DFT results

Formula, Symmetry, Case, Theory, Result
CoAs2, P21/c, -1% uniaxial strain along [010], r²SCAN, maximum first-shell Co–neighbour separation r_max 2.397 angstrom; average transverse strain 0.159 %
CoBiS, Pmn21, -, r²SCAN, maximum first-shell Co–neighbour separation r_max 2.584 angstrom
Co₂NiAl₃, C2/m, -1.5% (001) biaxial strain, r²SCAN, maximum first-shell Co–neighbour separation r_max 2.976 angstrom; εzz (z normal to the (001) plane) 1.591 %
TiTaCo₂Si₂, Amm2, -3.6% (010) biaxial strain, r²SCAN, maximum first-shell Co–neighbour separation r_max 2.868 angstrom; εzz (z normal to the (010) plane) 6.219 %
MnCo, Pmma, -0.5% biaxial strain in the (001) plane, r²SCAN, maximum first-shell Co–neighbour separation r_max 2.466 angstrom; εzz (z normal to the (001) plane) 0.307 %
LaCo₃Pd₂, Cmmm, -, r²SCAN, maximum first-shell Co–neighbour separation r_max 2.650 angstrom
Nb10CoRh, C2/m, +1.5% biaxial strain in the (100) plane, PBEsol, maximum first-shell Co–neighbour separation r_max 2.775 angstrom; εzz (z normal to the (100) plane) -1.536 %
LaYRu₂Co₂B₄, C222, uniaxial strain ∥ [100]: -0.75%, r²SCAN, maximum first-shell Co–neighbour separation r_max 2.050 angstrom; average transverse strain 0.161 %
CoMo3, Immm, -, r²SCAN, maximum first-shell Co–neighbour separation r_max 3.139 angstrom
Co₆Zn₃Si₂Ge, Cmmm, -, r²SCAN, maximum first-shell Co–neighbour separation r_max 2.787 angstrom
Zr₂NbCo₂, Immm, +3.6% (001) biaxial strain, r²SCAN, maximum first-shell Co–neighbour separation r_max 2.611 angstrom; εzz (z normal to the (001) plane) -3.223 %
CoSi, Pnma, -0.5% uniaxial strain along [010], r²SCAN, maximum first-shell Co–neighbour separation r_max 2.358 angstrom
Y₂CoRu₃P₄, C222, +2% (001) biaxial strain, r²SCAN, maximum first-shell Co–neighbour separation r_max 2.300 angstrom; εzz (z normal to the (001) plane) -0.895 %
Co₃Si, Pm3̄m, +1.5% (111) biaxial strain, r²SCAN, maximum first-shell Co–neighbour separation r_max 2.524 angstrom
Mo₂RhCo, Pmmm, uniaxial strain ∥ [001]: +3.6%, r²SCAN, maximum first-shell Co–neighbour separation r_max 2.774 angstrom; average transverse strain -0.841 %
MnCoPtNi, Pmmm, +1.5% biaxial strain in the (001) plane, r²SCAN, maximum first-shell Co–neighbour separation r_max 2.694 angstrom; εzz (z normal to the (001) plane) -1.669 %